| Crystal | Symmetry | Case | Theory | Remark | Result |
|---|---|---|---|---|---|
| NbPd2 | Immm | Cd substituting for Pd, 1 in 18 | rev-vdW-DF2 | - | N(E) within ~0.4 eV of E_F 0.606 states/eV per atom |
| NbV₂Ga₂(001) surface | C2/m, #12 | 4.8 Å thin film | r2SCAN meta-GGA | - | average nearest-neighbor distance 2.611 Å; film thickness t from the outermost nuclear positions 3.652 Å; smallest interatomic separation 2.604 Å |
| CdZn4S2Se3 | Imm2 | (100) surface, 3.9 Å film | HSE06 hybrid DFT | - | electron affinity 3.13 eV |
| Cs₂InBr₅ | I4mm, #107 | - | PET-OMat-S+D3(BJ) (machine-learned potential) | - | B_0 10 GPa |
| Mg₃HfCo₈ | P3m1, #156 | - | PBEsol+DMFT | - | largest screened d-shell local moment in the paramagnetic phase 0.530 μB; max. d-shell μ_inst 1.503 μB |
| TaPtSe₂Te₂ | Pm, #6 | - | optB88-vdW | - | enthalpy of formation -0.40 eV atom⁻¹ |
| Hf₂SnSSe₅ | P3m1, #156 | aluminum at the tin position, substitution level 1/4 | PET-OMat-S+D3(BJ) (machine-learned potential) | - | energy of substitution -0.56 eV |
| Ru₂RhCo₃Al₆ | P1, #1 | gallium at the cobalt position (site 1 of 3), substitution level 1/9 | GGA-PBEsol | - | energy of substitution 1.07 eV |
| Y3Ag2In | P4/mmm | (110) surface, 10.2 Å film | r2SCAN+SOC | - | N(E) within ~0.2 eV of E_F 0.796 states/eV per atom |
| SnSiGe₄C₂ | Pm, #6 | - | HSE06 hybrid DFT | doubtful: it includes the strain energy of another functional's geometry | enthalpy of formation 0.59 eV atom⁻¹ |
| Ti2Cu3Al | Cmmm | (010) surface, 6.3 Å film | PET-OMat-S (machine-learned potential) | - | E_surf 1.83 J/m² |
| Cd₅HgSe₄Te₂ | Cm, #8 | neutral selenium monovacancy (site 1 of 4), 36-atom supercell, elemental reference states | GGA-PBEsol | - | defect formation enthalpy ΔH_f 2.50 eV |
| Ni6AgS8 | R-3 | neutral S vacancy (next to 4 Ni), 30-atom cell, from the pure elements | MACE-MPA-0 (machine-learned potential) | - | defect formation enthalpy ΔH_f 0.64 eV |
| Ru2Al3 | I4/mmm | (110) surface, 6.5 Å film | r2SCAN meta-GGA | - | average nearest-neighbor distance 2.526 Å; film thickness t from the outermost nuclear positions 4.510 Å; smallest interatomic separation 2.487 Å |
| ordered PbSe₀.₃₇₅Te₀.₆₂₅ | P2/m, #10 | bismuth at the tellurium position (site 1 of 3), substitution level 1/10 | GGA-PBEsol | - | energy of substitution 1.41 eV |
| Sc₂SbTe | P4/mmm, #123 | - | r2SCAN meta-GGA | - | a 4.158 Å; cell length c 5.879 Å |
| Ba2PdAg3Bi4 | P-4m2 | - | r2SCAN meta-GGA | - | a 4.991 Å; cell length c 11.55 Å |
| LuScHfO₅ | Cmc2₁, #36 | neutral oxygen monovacancy (site 1 of 5), 32-atom supercell, elemental reference states | DFT-LDA | doubtful: it includes the strain energy of another functional's geometry | defect formation enthalpy ΔH_f 7.20 eV |
| CaNiAsN | P4/nmm | (100) surface, 7.3 Å film | DFT-LDA | doubtful: it includes the strain energy of another functional's geometry | E_surf 1.39 J/m² |
| SbVO₄ | Cmc2₁, #36 | - | MS0 | - | volume 12.6 Å^3/atom |
| Sc₃PdAg₂(110) surface | P4/mmm, #123 | 9.4 Å thin film | HSE06 hybrid DFT | - | calculated band gap 0.00 eV |
| Ti5Zn2Al | I4/mmm | Nb substituting for Ti (next to 4 Al and 8 Ti), 1 in 20 | r2SCAN meta-GGA | - | energy of substitution 0.07 eV |
| FrNa₂Li₃P₂ | R-3m, #166 | - | r2SCAN meta-GGA | - | enthalpy of formation -0.50 eV atom⁻¹ |
| Ag₃CuAl₂ | P3m1, #156 | gallium at the aluminum position (site 2 of 2), substitution level 1/8 | GGA-PBEsol | - | energy of substitution 0.06 eV |